Simulation summary

[rev-vdW-DF2] SnPtSe2S2 (space group Cm), 3 + 3 superlattice: computed bandgap = 0.26 eV